formula; symmetry; theory; bulk modulus [GPa]
HfTa3C2; P-3m1; r²SCAN; 242